Simulation summary

HSE06 on r2SCAN geometries run on non-crystalline Ga-Zn oxide of metal composition Ga:Zn = 1:2, Zn atom (bonded to 4 O; to 5 O without the defect; 3.90 Å from the defect) at an O vacancy holding one H (charge +1; as H on metal; the missing O was bonded to 1 Ga and 3 Zn; nearest metals Ga at 1.8 Å, Zn at 2.0 Å, Zn at 2.3 Å, Zn at 3.1 Å and Ga at 3.4 Å) (remark: such values missed their lab check; a learned potential made the glass; includes a lasting rearrangement of the glass) finished: quadrupole coupling C_Q of ⁶⁷Zn = -17.5 MHz